GGA-PBEsol gives FeCoNi (Imm2) a D(E) averaged from about 0.2 eV below to about 0.2 eV above E<sub>F</sub> of 1.140 states/eV per atom, a mean Fermi speed of 2.472 10⁵ m/s, a spin polarization near the Fermi level of -67.42 % and a maximum spin magnetic moment on a single atom of 2.495 Bohr magnetons.
vdW-DF-cx predicts that Pd<sub>2</sub>SiGe (P2<sub>1</sub>) (-3% [010] uniaxial strain) has a D(E) averaged from about 0.2 eV below to about 0.2 eV above E<sub>F</sub> of 0.295 states/eV per atom.
r²SCAN gives Ga (Cmce) (-0.8% uniaxial strain along [010]) a D(E) averaged from about 0.2 eV below to about 0.2 eV above E<sub>F</sub> of 0.191 states/eV per atom.
GGA-PBE predicts that HfTi2TaSi4 (Pmmm) has a D(E) averaged from about 0.2 eV below to about 0.2 eV above E<sub>F</sub> of 0.580 states/eV per atom.
r²SCAN gives HfAu<sub>2</sub> (I4/mmm) (under 4 GPa pressure) a D(E) averaged from about 0.2 eV below to about 0.2 eV above E<sub>F</sub> of 0.459 states/eV per atom and a mean Fermi speed of 3.297 10⁵ m/s.
GGA-PBE gives NiAu<sub>2</sub>AgSn<sub>4</sub> (P2/m) a D(E) averaged from about 0.2 eV below to about 0.2 eV above E<sub>F</sub> of 0.391 states/eV per atom.
PW91 gives α-WP<sub>2</sub> a D(E) averaged from about 0.2 eV below to about 0.2 eV above E<sub>F</sub> of 0.274 states/eV per atom.
r²SCAN predicts that TaNb<sub>2</sub>C<sub>3</sub> (P-6m2) has a D(E) averaged from about 0.2 eV below to about 0.2 eV above E<sub>F</sub> of 0.793 states/eV per atom, an isotropic shear modulus μ (Hill approximation) of 111.2 GPa, an E<sub>Hill</sub> of 295.4 GPa, a single-crystal elastic constant C11 of 495.6 GPa, a single-crystal elastic constant C12 of 172.9 GPa and a single-crystal elastic constant C13 of 134.3 GPa.
r²SCAN predicts that Mn<sub>2</sub>NiMgAl<sub>4</sub> (Pmmm) has a D(E) averaged from about 0.2 eV below to about 0.2 eV above E<sub>F</sub> of 0.414 states/eV per atom, a spin polarization near the Fermi level of -2.19 % and a maximum spin magnetic moment on a single atom of 3.170 Bohr magnetons.
rev-vdW-DF2 predicts that a free-standing 2D crystal of PdNb<sub>2</sub>Te<sub>6</sub> (under an in-plane biaxial strain of -0.75%) has a D(E) averaged from about 0.2 eV below to about 0.2 eV above E<sub>F</sub> of 0.282 states/eV per atom, a ΔE vs. the undeformed cell of 1.016 meV atom⁻¹ and an average in-plane stress σ<sub>2D</sub> (+ tensile, − compressive) of -0.505 N/m.
r²SCAN predicts that MgZr2N3Cl (P4/mmm) (remark: doubtful) has a D(E) averaged from about 0.2 eV below to about 0.2 eV above E<sub>F</sub> of 0.077 states/eV per atom.
GGA-PBE predicts that orthorhombic NiGe (Pnma) (+2% biaxial strain in the (010) plane, other dimensions held) has a D(E) averaged from about 0.2 eV below to about 0.2 eV above E<sub>F</sub> of 0.354 states/eV per atom, a ΔE vs. the undeformed cell of 8.950 meV atom⁻¹ and a mean in-plane normal stress in the tension-positive convention of 5.355 GPa.
GGA-PBE predicts that Fe2CoNi (P4/mmm) has a D(E) averaged from about 0.2 eV below to about 0.2 eV above E<sub>F</sub> of 1.163 states/eV per atom, a mean Fermi speed of 2.421 10⁵ m/s, a spin polarization near the Fermi level of -75.28 % and a maximum spin magnetic moment on a single atom of 2.713 Bohr magnetons.
GGA-PBE gives ScNbSi<sub>2</sub> (Pmc2<sub>1</sub>) a D(E) averaged from about 0.2 eV below to about 0.2 eV above E<sub>F</sub> of 0.266 states/eV per atom.
r²SCAN predicts that GeCSi<sub>6</sub> (Pm) (under biaxial strain of -4.5% in the (001) plane, other dimensions fixed) has a D(E) averaged from about 0.2 eV below to about 0.2 eV above E<sub>F</sub> of 0.130 states/eV per atom.
WC gives Ru<sub>5</sub>Pt (P-6m2) a D(E) averaged from about 0.2 eV below to about 0.2 eV above E<sub>F</sub> of 0.903 states/eV per atom.
RPBE predicts that CsCl-type CoSi (Pm-3m) has a D(E) averaged from about 0.2 eV below to about 0.2 eV above E<sub>F</sub> of 0.818 states/eV per atom, a mean Fermi speed of 2.470 10⁵ m/s, a spin polarization near the Fermi level of -58.27 % and a maximum spin magnetic moment on a single atom of 0.610 Bohr magnetons.
GGA-PBEsol gives L12 NbRh<sub>3</sub> a D(E) averaged from about 0.2 eV below to about 0.2 eV above E<sub>F</sub> of 0.550 states/eV per atom, a mean Fermi speed of 5.309 10⁵ m/s, an isotropic shear modulus μ (Hill approximation) of 167.3 GPa, an E<sub>Hill</sub> of 419.5 GPa, a single-crystal elastic constant C11 of 450.5 GPa and a single-crystal elastic constant C12 of 200.6 GPa.
GGA-PBE predicts that TaSi<sub>2</sub>C<sub>2</sub>Sn (Imm2) has a D(E) averaged from about 0.2 eV below to about 0.2 eV above E<sub>F</sub> of 0.400 states/eV per atom.
GGA-PBEsol predicts that NiAs-type IrSn has a D(E) averaged from about 0.2 eV below to about 0.2 eV above E<sub>F</sub> of 0.400 states/eV per atom, a mean Fermi speed of 7.431 10⁵ m/s, a directionally averaged bare plasma frequency of 6.286 eV, an ab-plane unscreened plasma frequency of 6.804 eV, a Drude plasma energy ħω_p along the c axis of 5.096 eV and a direction-averaged resistivity scaling figure of merit (ρ<sub>0λ</sub>) of 11.11 10⁻¹⁶ Ω m².
GGA-PBE gives TaTiGe<sub>2</sub>Si<sub>2</sub> (F222) a D(E) averaged from about 0.2 eV below to about 0.2 eV above E<sub>F</sub> of 0.301 states/eV per atom, an isotropic shear modulus μ (Hill approximation) of 103.5 GPa and an E<sub>Hill</sub> of 250.4 GPa.
SCAN gives CaPb<sub>3</sub> (Pm-3m) (keeping the LaPb<sub>3</sub> lattice) (remark: doubtful) a D(E) averaged from about 0.2 eV below to about 0.2 eV above E<sub>F</sub> of 0.364 states/eV per atom and a mean Fermi speed of 5.478 10⁵ m/s.
DFT-LDA gives FeCo<sub>2</sub>NiB<sub>4</sub> (Pm) (remark: doubtful) a D(E) averaged from about 0.2 eV below to about 0.2 eV above E<sub>F</sub> of 0.211 states/eV per atom.
LDA (VWN) gives InPbSe (R-3m) a D(E) averaged from about 0.2 eV below to about 0.2 eV above E<sub>F</sub> of 0.444 states/eV per atom.
GGA-PBEsol predicts that Ba<sub>2</sub>PbSnO<sub>6</sub> (P4/mmm) (+0.5% [110] uniaxial strain) (remark: doubtful: the average over energy may be far from the value at the Fermi level itself, and can even change the other way) has a D(E) averaged from about 0.2 eV below to about 0.2 eV above E<sub>F</sub> of 0.217 states/eV per atom.
r2SCAN+rVV10 gives TiMoCo (Ima2) (-1.2% biaxial strain parallel to (100)) a D(E) averaged from about 0.2 eV below to about 0.2 eV above E<sub>F</sub> of 0.954 states/eV per atom, a ΔE vs. the undeformed cell of 5.067 meV atom⁻¹ and a mean in-plane normal stress in the tension-positive convention of -4.912 GPa.
rSCAN predicts that Ni<sub>2</sub>SSe (P3m1) has a D(E) averaged from about 0.2 eV below to about 0.2 eV above E<sub>F</sub> of 0.883 states/eV per atom and a mean Fermi speed of 3.979 10⁵ m/s.
AM05 gives AgInTe<sub>2</sub> (R3m) (under biaxial strain of -2.4% in the (11-20) plane, other dimensions fixed) a D(E) averaged from about 0.2 eV below to about 0.2 eV above E<sub>F</sub> of 0.434 states/eV per atom, a mean Fermi speed of 6.461 10⁵ m/s, a ΔE vs. the undeformed cell of 10.61 meV atom⁻¹ and a mean in-plane normal stress in the tension-positive convention of -2.821 GPa.
GGA-PBEsol predicts that the titanium aluminum oxide TiAlO3 (R3c) (+1% uniaxial strain along [1-100]) has a D(E) averaged from about 0.2 eV below to about 0.2 eV above E<sub>F</sub> of 0.503 states/eV per atom, a spin polarization near the Fermi level of 99.63 %, a maximum spin magnetic moment on a single atom of 0.679 Bohr magnetons, a ΔE vs. the undeformed cell of 0.697 meV atom⁻¹ and a uniaxial stress σ (positive in tension) of 2.393 GPa.
GGA-PBEsol predicts that PdIrSi (P-62m) has a D(E) averaged from about 0.2 eV below to about 0.2 eV above E<sub>F</sub> of 0.630 states/eV per atom.
r²SCAN gives GeSb<sub>2</sub>Te<sub>4</sub> (R-3m) (under biaxial strain of +2.4% in the (0001) plane, other dimensions fixed) (remark: doubtful) a D(E) averaged from about 0.2 eV below to about 0.2 eV above E<sub>F</sub> of 0.328 states/eV per atom.
GGA-PBEsol gives Hf<sub>2</sub>MoN<sub>3</sub> (P-3m1) (keeping the Ti<sub>2</sub>MoN<sub>3</sub> lattice) a D(E) averaged from about 0.2 eV below to about 0.2 eV above E<sub>F</sub> of 0.331 states/eV per atom.